Task: estimate the r2SCAN+rVV10 result for a freestanding (011)-oriented Hf0.5Zr0.5O2 thin film 8 cation layers thick, cut from the ferroelectric orthorhombic Pca2_1 phase (polar axis c, Hf and Zr in alternate planes, at -3% biaxial strain, bare, faces named by its polarization as cut) (remark: not checked against measurements; the film left that phase as it relaxed, and what it became depends on the search).
Answer: cation layer 1 effective coordination number (layers numbered from the +P face) 5.8, cation layer 2 effective coordination number (layers numbered from the +P face) 6.7, cation layer 3 effective coordination number (layers numbered from the +P face) 6.6, cation layer 4 effective coordination number (layers numbered from the +P face) 6.6, cation layer 5 effective coordination number (layers numbered from the +P face) 6.6 and cation layer 6 effective coordination number (layers numbered from the +P face) 6.6

Task: estimate the r2SCAN+rVV10 result for a free-standing (101) film of 8 cation layers cut from polar orthorhombic (Pca21) ZrO2 (polar axis c, 1×2 cell, with 3 × (OH⁻ added on the positive face and H⁺ added on the negative face) per 74 Å² cell) (remark: not checked against measurements).
Answer: cation layer 1 effective coordination number (layers numbered from the +P face) 5.3, cation layer 2 effective coordination number (layers numbered from the +P face) 6.7, cation layer 3 effective coordination number (layers numbered from the +P face) 7.1, cation layer 4 effective coordination number (layers numbered from the +P face) 6.7, cation layer 5 effective coordination number (layers numbered from the +P face) 6.7 and cation layer 6 effective coordination number (layers numbered from the +P face) 6.7